{"compound": "Ni3PtZn2", "space_group": "C2/m, No. 12", "method": "PBE", "average distance d_avg from Zn to the 12 nearest atoms [Å]": 2.614, "average distance d_avg from Pt to the 12 nearest atoms [Å]": 2.616}
{"compound": "AgZn", "space_group": "C2/m, No. 12", "method": "PBEsol", "average distance d_avg from Zn to the 12 nearest atoms [Å]": 2.794, "average distance d_avg from Ag to the 12 nearest atoms [Å]": 2.822}